First-principles data

Compound	Symmetry	System	Functional	Remark	Result
amorphous InGaZnO_x (In/Ga/Zn molar ratio 3/1/2)	-	O atom (bonded to 2 In and 2 Zn; to 3 In and 1 Zn without the defect; 2.53 Å from the defect) at an O vacancy with one H 3.3 Å away (charge -1; as H on metal; the missing O was bonded to 3 In and 1 Zn; the metals nearest to the vacant site are In at 1.7 Å, In at 2.1 Å, In at 2.5 Å, In at 2.7 Å and Zn at 3.7 Å)	r²SCAN	such values missed their lab check; a learned potential made the glass; it may ionize in a larger cell; metals trap two of the electrons, and in HSE06 such forms are almost never as stable as charge +1	quadrupole coupling C_Q of ¹⁷O 2.76 MHz; field-gradient asymmetry η 0.11
amorphous Ga-Zn-O with Ga:Zn = 2:1	-	O atom (bonded to 1 Ga and 2 Zn; 3.64 Å from the defect) at interstitial H (charge -1; as a hydroxyl; nearest metals Ga at 2.4 Å, Ga at 2.4 Å, Ga at 2.7 Å, Zn at 2.8 Å and Ga at 3.1 Å)	HSE06 on r2SCAN geometries	such values missed their lab check; a learned potential made the glass; metals trap two of the electrons; includes a lasting rearrangement of the glass; the sign means little, as η is near 1	quadrupole coupling C_Q of ¹⁷O -4.63 MHz
SiH3SiH2 adsorbed on Ir(211) with an F precoverage of 12.8 nm⁻²	-	A = 1.09 nm²	rev-vdW-DF2	the layer rearranges into a higher form than its reference, and a lower one may exist; an adsorbate has partly split; an adsorbed state may be short-lived	net Bader charge on the adsorbate 2.06 e; work function change on adsorption -0.93 eV; highest harmonic wavenumber of the adsorbate 2205 cm-1
aqueous H3PO4 etch step on SiN_x (cage cluster Si4(NH)6, Si-N bond broken at corner Si(OH)-NH, other corners H-passivated)	-	3 additional explicit water molecules, 1 M etchant, associative mechanism	ωB97M-V/C-PCM//B3LYP-D4	this method missed its lab check	Gibbs energy of the fourth intermediate relative to the separated reactants (adduct, 25 °C) -17.1 kJ/mol; Gibbs energy of the third transition state relative to the separated reactants (Si-N breaks, 25 °C) -18.5 kJ/mol
near-interface V_O–H complex for Hf0.5Zr0.5O2/SiO2 on Si(001)	-	0.1 Å into the amorphous SiO2 from interface 2, the first interface of SiO2 with Hf0.5Zr0.5O2	TASK	one site in one model; shallow levels aren't counted	stable charge across the gap of Si 1 e
orthorhombic Hf0.5Zr0.5O2(100) on amorphous SiO2	-	Si atom (bonded to 3 O at 1.61 to 1.65 Å and 1 Si at 2.38 Å; 1.4 Å from the defect's centre; 5.1 Å into the amorphous SiO2 from the interface) at an O vacancy (charge 0; 5.7 Å into the amorphous SiO2 from the interface) in a stack	PBEsol ΔSCF on HSE06 geometries	atoms' shifts narrowly missed their lab check; one small model of the interface; the alloy is an ordered stand-in; the frozen core made Si's shifts 12% too large in test molecules	core-level Si 2p binding-energy shift (relative to the mean line inside the amorphous SiO2 without the defect) -0.83 eV; initial-state part of the Si 2p shift (relative to the mean line inside the amorphous SiO2 without the defect) -0.35 eV; final-state (screening) part of the Si 2p shift (relative to the mean line inside the amorphous SiO2 without the defect) -0.48 eV
amorphous InGaZnO4 with 6.9 OH per nm²	-	band of the Zr-Cl stretch of Cl bonded to Zr (one mode per cell) at the reacting site before the step O-ZrCl3* + H2O → O-ZrCl2(OH)* + HCl (earlier: ZrCl4 binds at O-H and loses Cl as HCl), 1.2 nm² cell	r2SCAN+rVV10	such values missed their lab check in r2SCAN+rVV10; one small patch, and a learned potential made the glass; other bonds also changed, which the equation doesn't show	harmonic wavenumber 409 cm-1; harmonic wavenumber with D in place of H 407 cm-1
added nickel atom in densified amorphous SiO2	-	charge state 0, ground-state site in each structural model, averaged over models	r²SCAN	not checked against measurements; the glass is a bond-switching model	solution energy (against bulk Ni) 2.88 eV; solution energy (against a free Ni atom) -1.71 eV
amorphous InGaZnO_x (In/Ga/Zn molar ratio 2/3/1)	-	O atom (bonded to 2 Ga and 1 Zn; 3.10 Å from the defect) at an O vacancy (charge +2; the missing O was bonded to 1 In and 2 Ga; nearest metals Ga at 2.3 Å, Ga at 2.4 Å, In at 2.6 Å, Zn at 2.8 Å and Ga at 3.1 Å)	LAK on r2SCAN geometries	such values missed their lab check; a learned potential made the glass; includes a lasting rearrangement of the glass; the sign means little, as η is near 1	quadrupole coupling C_Q of ¹⁷O -3.83 MHz
antipolar o-ZrO2 (Pbca) with 12.5% Sc cation substitution compensated by 3.12% vacancies on the O sublattice	-	in-plane lattice fixed to the polar phase's (001) plane at +2% biaxial strain, most stable orientation of this phase, one Zr28Sc4O62 special quasirandom structure	GGA-PBEsol	not checked against measurements; the polar phase is strongly distorted	energy relative to the polar Pca21 film -11.0 meV per formula unit
Al(CH3CH(CH2)CH3)3* → Al(CH3CH(CH2)CH3)2* + CH3CH(CH2)CH3* on Al-terminated RuAl(100)	-	-	harmonic transition-state theory on optB88-vdW//rev-vdW-DF2	the same calculation in rev-vdW-DF2 missed its lab check on barriers	log10 of the forward rate constant in s⁻¹ (200 °C) 6.9; log10 of the forward rate constant in s⁻¹ (300 °C) 8.1; log10 of the forward rate constant in s⁻¹ (400 °C) 8.9
ZB GaAs	-	selenium replacing arsenic complexed with a missing gallium atom (Se_As–v_Ga), ground-state configuration in each charge state	DD-r2SCAN	-	relaxation volume (charge -1, Fermi level at the valence band top) -11.0 Å³; relaxation volume (charge -1, Fermi level at the conduction band bottom) -29.2 Å³; slope of the formation energy with tensile biaxial strain in the (001) plane (charge -1, Fermi level at the valence band top, minimum over orientations) 39 meV/%; slope of the formation energy with tensile biaxial strain in the (001) plane (charge -1, Fermi level at the valence band top, maximum over orientations) 69 meV/%; slope of the formation energy with tensile strain under uniaxial stress along [110] (charge -1, Fermi level at the valence band top, minimum over orientations) 9 meV/%; slope of the formation energy with tensile strain under uniaxial stress along [110] (charge -1, Fermi level at the valence band top, maximum over orientations) 58 meV/%
bare molybdenum (110) substrate	-	band of the N-C stretch of CH2 bonded to two Mo and N (mixed with the N-C stretch of CH3 bonded to N; one mode per cell) at the reacting site after the step NMe2* → MeN=CH2* + H* (earlier: NMe2 is adsorbed alone), simulation cell of 1.1 nm²	rev-vdW-DF2	the product may have lower forms	mean length of the stretching bonds 1.448 Å
the reaction hfac* + HCOOH* → Hhfac* + HCOO* on Rh(100)	-	Hhfac: hexafluoroacetylacetone (enol), hfac: hexafluoroacetylacetonate	harmonic transition-state theory on optB88-vdW//rev-vdW-DF2	the same calculation in rev-vdW-DF2 missed its lab check on barriers; a lower minimum lies just before the saddle	log10 of the forward rate constant in s⁻¹ (200 °C, per site at unit coverages) 13.0; log10 of the forward rate constant in s⁻¹ (300 °C, per site at unit coverages) 13.1; log10 of the forward rate constant in s⁻¹ (400 °C, per site at unit coverages) 13.1
clean NiAl(110) surface after uptake of 8.7 N atoms/nm²	-	cell area 0.92 nm²	r2SCAN+rVV10	a rebuilt layer, which a real surface needn't reach; from a provisional projection	mean ICOHP of the intact back bonds to Al before the modification (surface Ni bonded to 1 N of the added atoms) -1.55 eV; mean ICOHP of the intact back bonds to Al after the modification (surface Ni bonded to 1 N of the added atoms) -1.41 eV
ZnS	F-43m	in shear on (111) along [11-2], other stresses relaxed	RPBE	-	true shear stress (at 1.4% shear strain) 0.34 GPa; true shear stress (at 3.5% shear strain) 0.81 GPa; true shear stress (at 7% shear strain) 1.54 GPa; true shear stress (at 10.5% shear strain) 2.18 GPa; true shear stress (at 14% shear strain) 2.73 GPa; true shear stress (at 17.5% shear strain) 3.21 GPa
H/Si(100)-(2×1) at 1 ML coverage (one H on each dimerized Si)	-	band of the rock of CH3 bonded to N (the 3rd highest in wavenumber of 3 such; 4 modes per cell) at the reacting site after the step Si-H* + HfCp(NMe2)3 → Si-Hf(C5H5)(NMe2)2* + HNMe2, simulation cell of 1.2 nm²	r2SCAN+rVV10	not checked against measurements; the product may have lower forms	infrared intensity (per cell, field normal to the surface) 2.1 km/mol
TaN	P-6m2	cleavage through a sheet of Cu on Ta sites in the (10-10) plane, WC-type structure, 2.95 Cu per nm² or 1 per 4 primitive cells of the plane, neutral cell, cut between atomic planes 1.70 Å apart, with N outermost on one side and Ta on the other	r²SCAN	r2SCAN probably overstates the clean faces' magnetism	traction (at a rigid opening of 0.25 Å) 36.7 GPa; traction (at a rigid opening of 0.45 Å) 43.8 GPa; traction (at a rigid opening of 0.65 Å) 41.8 GPa; traction (at a rigid opening of 0.9 Å) 34.0 GPa; traction (at a rigid opening of 1.4 Å) 10.5 GPa; traction (at a rigid opening of 2.2 Å) 2.80 GPa
HF2⁻ attack on an InF2(H2O)-NHIn(OH)2(H2O) cluster representing InN with In–N bond rupture in aqueous medium	-	1 M etchant, 3 extra explicit solvent waters, competing path to the lowest found, bond from metal to incoming group forms first	r2SCAN-D4/SMD//B3LYP-D4	this method missed its lab check; the metal has fewer neighbors than in many solids, so may react far more easily than its film; the metal may hold too few waters; ωB97M-V's barriers on metals are below measured ones; forms with a further bridge, which can be much lower, were left out	Gibbs energy barrier at 25 °C (largest rise from the reactants or any minimum reached first) 72.6 kJ/mol
second transition state in the aqueous oxidation of the Si-H bond of Si(SiH3)2F-H (a cluster model of silicon) by ClO⁻	-	3 further explicit waters, etchant at 1 mol/L, multistep oxidation; at this point: H-O forms, Si-H breaks and O-Cl breaks	ωB97M-V/SMD//B3LYP-D4	-	Si-H Wiberg bond order (bond to the leaving group) 0.56; intrinsic atomic orbital charge on the central Si 0.88 e; intrinsic atomic orbital charge on the leaving H -0.17 e
clean Sc2O3(111), bixbyite (D5_3) structure	-	reaction Sc(CF3COO)3* + 3 H* (on O) → Sc vacancy holding 3 H + Sc(CF3COO)3(g) at a top Sc atom (originally bonded to 5 O), cell area 1.67 nm²	r2SCAN+rVV10	not checked against measurements; a state may be metastable	desorption energy of the etch product 6.03 eV
wurtzite AlN	-	gold replacing aluminum (Au_Al), total spin moment of 2 μB in the +2 charge state and 3 μB in the +1 charge state	HISS	a lower electronic state was found; such values missed their lab check	vertical emission energy if radiative (electron capture at charge +2) 3.95 eV; vertical photoionization energy (hole release from charge +2) 2.67 eV
the gas-phase abstraction Al(CH3)2Cl + F → Al(CH2)(CH3)Cl + HF	-	-	PW6B95-D3(BJ)//ωB97X-D3(BJ)	the same calculation in ωB97M-V missed its lab check on activation energies; the saddle lies below the separated products	activation enthalpy at 298 K (from separated reactants, doublet path) -181.1 kJ/mol
a-In-W-Zn-O (In:W:Zn = 3:1:2) containing an H_i defect	-	155-atom cell, configuration 3, Fermi energy at the conduction band edge, ½H2 reference	HSE06	a learned potential made the glass; not checked against measurements; includes a lasting rearrangement of the glass	formation energy at the most stable site (charge -1, as a hydroxyl beside two trapped electrons) -0.55 eV